Calculated properties

Cs2TlGe3F9 (P1) | r2SCAN meta-GGA | hydrostatic piezoelectric coefficient: 9.5 pC/N | largest piezoelectric shear coefficient: 19.3 pC/N | largest coupling of a shear thickness vibration: 2.5 %
BiGaO3 (Pc, #7) | r2SCAN meta-GGA | hydrostatic piezoelectric coefficient: 24.9 pC/N | largest piezoelectric shear coefficient: 106.0 pC/N | largest coupling of a shear thickness vibration: 33.4 %
LiMgScWN4 (Pc, #7) | r2SCAN meta-GGA | hydrostatic piezoelectric coefficient: 13.0 pC/N | largest piezoelectric shear coefficient: 34.1 pC/N | largest coupling of a shear thickness vibration: 25.5 %
CdZn3S4 (P-43m, #215) | r2SCAN meta-GGA | hydrostatic piezoelectric coefficient: 0.0 pC/N | largest piezoelectric shear coefficient: 4.6 pC/N | largest coupling of a shear thickness vibration: 1.1 % | sensing figure of a clamped film: 2.4 GV/m
Ba3Ti2O7 (Fmm2) | r2SCAN meta-GGA | hydrostatic piezoelectric coefficient: 26.0 pC/N | least principal strain coefficient in a field along the polar axis: -12.6 pC/N | largest piezoelectric shear coefficient: 139.9 pC/N | largest coupling of a shear thickness vibration: 54.6 %
Zn16Zr15TiN32 (P3m1, #156) | r2SCAN meta-GGA | hydrostatic piezoelectric coefficient: 0.7 pC/N | least principal strain coefficient in a field along the polar axis: -0.5 pC/N | largest piezoelectric shear coefficient: 29.9 pC/N | largest coupling of a shear thickness vibration: 11.9 %
Na2Zn2SiS5 (P21, #4) | r2SCAN meta-GGA | hydrostatic piezoelectric coefficient: 2.1 pC/N | least principal strain coefficient in a field along the polar axis: -8.6 pC/N | largest piezoelectric shear coefficient: 17.5 pC/N | largest coupling of a shear thickness vibration: 7.8 % | sensing figure of a clamped film: 7.3 GV/m
Al7BN8 (P3m1, #156) | r2SCAN meta-GGA | hydrostatic piezoelectric coefficient: 1.1 pC/N | least principal strain coefficient in a field along the polar axis: -1.9 pC/N | largest piezoelectric shear coefficient: 5.9 pC/N | largest coupling of a shear thickness vibration: 6.1 %
wurtzite LiCl | r2SCAN meta-GGA | hydrostatic piezoelectric coefficient: 0.8 pC/N | least principal strain coefficient in a field along the polar axis: -8.8 pC/N | largest piezoelectric shear coefficient: 24.0 pC/N | largest coupling of a shear thickness vibration: 12.6 %
SrZnSiS4 (P31, #144) | r2SCAN+rVV10 | hydrostatic piezoelectric coefficient: 0.3 pC/N | least principal strain coefficient in a field along the polar axis: -0.4 pC/N | largest piezoelectric shear coefficient: 2.8 pC/N | largest coupling of a shear thickness vibration: 0.2 %
K2NaSbSeS3 (Cm, #8) | r2SCAN+rVV10 | hydrostatic piezoelectric coefficient: 10.9 pC/N | largest piezoelectric shear coefficient: 78.5 pC/N | largest coupling of a shear thickness vibration: 32.8 %
Tl5TiF9 (Pmc21, #26) | r2SCAN meta-GGA | hydrostatic piezoelectric coefficient: 2.4 pC/N | least principal strain coefficient in a field along the polar axis: -11.8 pC/N | largest piezoelectric shear coefficient: 24.2 pC/N | largest coupling of a shear thickness vibration: 0.8 %
Mg3Al3N5 (R3m, #160) | r2SCAN meta-GGA | hydrostatic piezoelectric coefficient: 1.4 pC/N | least principal strain coefficient in a field along the polar axis: -1.1 pC/N | largest piezoelectric shear coefficient: 4.0 pC/N | largest coupling of a shear thickness vibration: 1.9 %
AlTi3Si3O12N (R3, #146) | r2SCAN meta-GGA | hydrostatic piezoelectric coefficient: 3.5 pC/N | least principal strain coefficient in a field along the polar axis: 0.2 pC/N | largest piezoelectric shear coefficient: 2.7 pC/N | largest coupling of a shear thickness vibration: 0.6 %
LiVO3 (R3c, #161) | r2SCAN meta-GGA | hydrostatic piezoelectric coefficient: 8.9 pC/N | least principal strain coefficient in a field along the polar axis: 0.2 pC/N | largest piezoelectric shear coefficient: 190.4 pC/N | largest coupling of a shear thickness vibration: 71.9 %
VO2F (Cc, #9) | r2SCAN meta-GGA | hydrostatic piezoelectric coefficient: 25.3 pC/N | largest piezoelectric shear coefficient: 88.8 pC/N | largest coupling of a shear thickness vibration: 40.6 %
Rb3K3BaHfNb6O21 (P1, #1) | r2SCAN meta-GGA | hydrostatic piezoelectric coefficient: 24.8 pC/N | largest piezoelectric shear coefficient: 269.5 pC/N | largest coupling of a shear thickness vibration: 77.9 %
LiYMgWN4 (Pna21) | r2SCAN meta-GGA | hydrostatic piezoelectric coefficient: 64.6 pC/N | least principal strain coefficient in a field along the polar axis: -98.2 pC/N | largest piezoelectric shear coefficient: 233.1 pC/N | largest coupling of a shear thickness vibration: 68.0 %
wurtzite BeTe (P63mc) | r2SCAN meta-GGA | hydrostatic piezoelectric coefficient: 0.5 pC/N | least principal strain coefficient in a field along the polar axis: -1.3 pC/N | largest piezoelectric shear coefficient: 3.9 pC/N | largest coupling of a shear thickness vibration: 1.0 % | sensing figure of a clamped film: 2.9 GV/m
Rb2NaSbSeS3 (Cm) | r2SCAN+rVV10 | hydrostatic piezoelectric coefficient: 8.2 pC/N | largest piezoelectric shear coefficient: 70.7 pC/N | largest coupling of a shear thickness vibration: 29.5 %
Ba2WO5 (P4mm, #99) | r2SCAN meta-GGA | hydrostatic piezoelectric coefficient: 34.0 pC/N | least principal strain coefficient in a field along the polar axis: 3.7 pC/N | largest piezoelectric shear coefficient: 39.0 pC/N | largest coupling of a shear thickness vibration: 15.1 %
KNa11Al4F24 (P1, #1) | r2SCAN meta-GGA | hydrostatic piezoelectric coefficient: 0.3 pC/N | largest piezoelectric shear coefficient: 2.7 pC/N | largest coupling of a shear thickness vibration: 0.3 %
LiErMgWN4 (Pc, #7) | r2SCAN meta-GGA | hydrostatic piezoelectric coefficient: 27.3 pC/N | largest piezoelectric shear coefficient: 122.6 pC/N | largest coupling of a shear thickness vibration: 57.1 %
orthorhombic MgGeN2 | r2SCAN meta-GGA | hydrostatic piezoelectric coefficient: 0.6 pC/N | least principal strain coefficient in a field along the polar axis: -3.8 pC/N | largest piezoelectric shear coefficient: 8.2 pC/N | largest coupling of a shear thickness vibration: 7.8 % | sensing figure of a clamped film: 12.3 GV/m
CaGeN2 (P41212) | r2SCAN meta-GGA | hydrostatic piezoelectric coefficient: 0.0 pC/N | largest piezoelectric shear coefficient: 1.9 pC/N | largest coupling of a shear thickness vibration: 0.1 % | sensing figure of a clamped film: 1.5 GV/m
CaMgZn2O4 (Pmn21, #31) | r2SCAN meta-GGA | hydrostatic piezoelectric coefficient: 2.3 pC/N | least principal strain coefficient in a field along the polar axis: -12.3 pC/N | largest piezoelectric shear coefficient: 30.9 pC/N | largest coupling of a shear thickness vibration: 28.2 %
NbOF3 (Cc) | r2SCAN meta-GGA | hydrostatic piezoelectric coefficient: 15.6 pC/N | largest piezoelectric shear coefficient: 30.6 pC/N | largest coupling of a shear thickness vibration: 14.0 %
Na6BeO4 (P63mc, #186) | r2SCAN meta-GGA | hydrostatic piezoelectric coefficient: 0.5 pC/N | least principal strain coefficient in a field along the polar axis: -2.3 pC/N | largest piezoelectric shear coefficient: 6.5 pC/N | largest coupling of a shear thickness vibration: 3.0 %
TiSnF6 (P1, #1) | r2SCAN meta-GGA | hydrostatic piezoelectric coefficient: 40.4 pC/N | largest piezoelectric shear coefficient: 82.7 pC/N | largest coupling of a shear thickness vibration: 13.6 %
epsilon-VO(PO4) (Cc, #9) | r2SCAN meta-GGA | hydrostatic piezoelectric coefficient: 15.3 pC/N | largest piezoelectric shear coefficient: 17.8 pC/N | largest coupling of a shear thickness vibration: 13.7 %
NaCa2AlSe4 (Pmn21, #31) | r2SCAN meta-GGA | hydrostatic piezoelectric coefficient: 3.8 pC/N | least principal strain coefficient in a field along the polar axis: -0.9 pC/N | largest piezoelectric shear coefficient: 4.0 pC/N | largest coupling of a shear thickness vibration: 0.4 %
zinc blende GaN | r2SCAN meta-GGA | hydrostatic piezoelectric coefficient: 0.0 pC/N | largest piezoelectric shear coefficient: 2.2 pC/N | largest coupling of a shear thickness vibration: 0.9 %